Computed values

* CsKLi2Te2 (P4mm): r2SCAN electron band mass 0.29 m₀
* Sr₂CaS₃ (P3̄m1, No. 164): HSE06 calculated E_gap 3.42 eV
* TlSiS3 (P-31m), +0.5% biaxial strain in the (0001) plane: PET-OMAD-S+D3(BJ) (machine-learned potential) (remark: without LO-TO splitting) maximum zone-center phonon frequency (no LO-TO splitting) 538 cm-1
* Ca₂PtO₄ (Cmmm, No. 65): rMS-RPBEl calculated minimum vertical band gap 1.798 eV
* Fe3PbSn2 (P6/mmm): HSE12s (remark: not the ground state) calculated E_gap 0.00 eV
* ordered TaSi₀.₅Ge₁.₅ (Cm, No. 8), in the Mo₂SiGe₃ lattice: r2SCAN DOS near E_F (about ±0.2 eV) 0.241 states/eV per atom, direction-averaged Drude plasma frequency 5.920 eV, directionally averaged resistivity–mean free path product 13.22 10⁻¹⁶ Ω m²
* ordered ZnS₀.₅Se₀.₅ (P4̄m2, No. 115), pressurized to 3 GPa: LDA (remark: without LO-TO splitting) maximum zone-center phonon frequency (no LO-TO splitting) 339 cm-1
* Sc₂Rh₄Cu₂B (I4/mmm, No. 139): PBEsol B_0 191 GPa
* rock-salt ScSe (Fm-3m), -0.75% biaxial strain in the (110) plane: WC+SOC DOS near E_F (about ±0.2 eV) 0.623 states/eV per atom, mean Fermi speed 6.401 10⁵ m/s
* PH2F3 (Cmcm), at 1 GPa: HSE06+D3 maximum first-shell H–neighbour separation r_max 1.379 Å, ΔV/V_0 -6.721 %
* FeTiF₆ (P1̄, No. 2), in the MnTiF₆ lattice: PBEsol DOS near E_F (about ±0.4 eV) 0.497 states/eV per atom, highest spin moment of any atom 3.638 μ_B
* GaAl₃N₃Bi (P3m1, No. 156): r2SCAN+rVV10 theoretical density 5.640 g/cm³, ⟨d_NN⟩ 2.028 Å, lattice parameter a 3.129 Å, c 13.95 Å, mean bond length between the Bi site and its 7 nearest neighbours 3.089 Å
* ordered CdS₀.₇₅Te₀.₂₅ (Cm, No. 8), -1% [100] uniaxial strain: PET-OMAD-S (machine-learned potential) cell volume per atom 26.8 Å^3/atom
* In₄Co₄BiSb₃ (P4̄3m, No. 215), +2% [110] uniaxial strain: HSE06 DOS near E_F (about ±0.4 eV) 0.537 states/eV per atom, strain energy 1.212 meV atom⁻¹, uniaxial stress (+ tensile, − compressive) 1.211 GPa
* NiCoGe₂Si₂ (R3m, No. 160): PBEsol softest optical mode frequency at q = 0 (negative if unstable) 89.70 cm-1, ρ_ph(300 K) in the ab plane 9.571 μΩ·cm, phonon resistivity ρ_ph parallel to c at room temperature 10.20 μΩ·cm, λ_e-ph 0.248, electron mean free path at room temperature 16.43 nm
* TiZrMoSi₆ (P2, No. 3): r2SCAN mean bond length between the Zr site and its 10 nearest neighbours 2.728 Å
* MgTiCu₄ (Cmmm, No. 65): PBEsol DOS near E_F (about ±0.2 eV) 0.442 states/eV per atom, Voigt–Reuss–Hill shear modulus 43.93 GPa, Young's modulus E in the Hill approximation 118.3 GPa, Hill-averaged Poisson ratio 0.347, longitudinal wave velocity of the polycrystalline aggregate 5.214 km s⁻¹, v_t (polycrystal) 2.525 km s⁻¹
* CsLaIn₂I₆ (R3, No. 146), (0001) biaxial strain, ε = -0.8%: LDA (VWN) calculated minimum vertical band gap 2.002 eV
* inverse perovskite Ti₃InN, +4.5% [001] uniaxial strain: MACE-MPA-0 (machine-learned potential) (remark: without LO-TO splitting) maximum zone-center phonon frequency (no LO-TO splitting) 370 cm-1
* ordered Mg₀.₇₅Cd₀.₂₅O (Pmmm, No. 47): HSE06 cell volume per atom 10.4 Å^3/atom
* NiIr₅ (P6̄m2, No. 187): PBEsol+DMFT largest persistent d-electron local moment in the paramagnet 0.191 μ_B, largest instantaneous d-electron local moment 1.084 μ_B, QP mass enhancement 1.173
* Ag2ZnSiSSe3 (Cm), -2.4% biaxial strain in the (100) plane: HLE17 calculated E_gap 1.41 eV
* CaIn₃ (Pm3̄m, No. 221): PET-OMat-S (machine-learned potential) softest optical mode frequency at q = 0 (negative if unstable) 74.81 cm-1
* ordered In₀.₈Ga₀.₂P₀.₆As₀.₄ (R3m, No. 160): MACE-MPA-0 (machine-learned potential) B_0 60 GPa